Simulation summary

According to TASK, cubic neon (Ne) (Im$\bar{3}$m, cubic) (ε$_{biax}$ = +3% in the (001) plane, all other strains zero) has a theoretical bandgap energy of 17.5 eV. In experiments on unstrained Ne (solid, Fm-3m), the band gap is 21.4 eV (between occupied and unoccupied single-particle bands).

At the revM11 level, rhombohedral Ag$_{3}$TaSeTe$_{3}$ (R3m, rhombohedral) shows a theoretical bandgap energy of 4.5 eV.

At the HSE06 level, cubic RhPtAgAl (F$\bar{4}$3m, cubic) (at a pressure of 5 GPa) shows a theoretical bandgap energy of 0.0 eV.

According to HSE06, rhombohedral Zn$_{2}$GaBiO$_{6}$ (R3, rhombohedral) has a theoretical bandgap energy of 2.0 eV.

At the HISS level, α-nickel molybdate (C2/m, monoclinic) shows a theoretical bandgap energy of 4.9 eV. Measurements on it find an optical gap of 2.81 eV (powder, UV-Vis diffuse reflectance).

At the PBE0 level, Cs3ScF6 (Fm-3m) shows a theoretical bandgap energy of 9.0 eV.

According to PBEsol0, monoclinic C$_{7}$H$_{3}$F$_{2}$P (P2$_{1}$/m, monoclinic) has a theoretical bandgap energy of 4.2 eV.

According to r2SCANh, triclinic C$_{10}$H$_{12}$N$_{2}$O$_{8}$S$_{2}$ (P$\bar{1}$, triclinic) ((001) biaxial strain, ε = +2%) has a theoretical bandgap energy of 4.7 eV.

According to mBJ, SnCd3S4 (Pm) has a theoretical bandgap energy of 1.7 eV.

According to HSE06, Ga2SbAs (Pmn21) has a theoretical bandgap energy of 0.5 eV. Experimentally, GaAs0.5Sb0.5 (alloy, F-43m) has a band gap of 0.81 eV.

At the PBEsol+D3(BJ) level, trigonal Ga$_{3}$B$_{3}$As$_{4}$Sb$_{2}$ (P3m1, trigonal) shows a theoretical bandgap energy of 0.0 eV.

At the HSEsol level, tetragonal RhPt$_{8}$ (I4/mmm, tetragonal) (ε = +1.5% along [001], all other strain components zero) shows a theoretical bandgap energy of 0.0 eV.

At the PBEsol level, Hf6PtSn (R-3) shows a theoretical bandgap energy of 0.0 eV.

According to r2SCAN, Pd3Co5 (Pmm2) has a theoretical bandgap energy of 0.0 eV.

At the HSE06 level, TiNi2Pt (P4/mmm) (+3% biaxial strain in the (001) plane) shows a theoretical bandgap energy of 0.0 eV.

According to HSE06, Sb2AuTe4 (P3m1) has a theoretical bandgap energy of 0.0 eV.

According to GFN1-xTB (tight binding), monoclinic molybdenum diselenide (MoSe$_{2}$) (C2/m, monoclinic) (at a pressure of 1.5 GPa) (remark: doubtful: it relaxed to a cell whose proportions differ from the given one's by over 8%) has a theoretical bandgap energy of 0.0 eV. Measurements on MoSe2 (P63/mmc) find a band gap of 1.1 eV (n-type).

At the TASK level, monoclinic scandium dioxide (ScO$_{2}$) (C2/m, monoclinic) ((001) biaxial strain, ε = -1.2%) shows a theoretical bandgap energy of 4.4 eV.

At the r2SCAN level, Li3AgLu4Se8 (P-3m1) shows a theoretical bandgap energy of 1.7 eV.

According to HISS, C12H14Cl2N2O8 (P-1) (at 3 GPa) has a theoretical bandgap energy of 5.2 eV.

At the HSE06 level, Rb2ZnSnTe4 (I-42m) (-0.5% uniaxial strain along [001]) shows a theoretical bandgap energy of 1.6 eV.

At the r2SCAN level, orthorhombic Rb$_{2}$WClI$_{2}$Br$_{3}$ (Fmm2, orthorhombic) (ε_[100] = +1%, uniaxial) shows a theoretical bandgap energy of 0.0 eV.

At the WC level, Li4ZrS4 (I-42m) shows a theoretical bandgap energy of 2.8 eV.

According to mBEEF, zeta′-Au$_{5}$Sn has a theoretical bandgap energy of 0.0 eV. Experimentally, it has a band gap of 0 eV (a metal, no gap).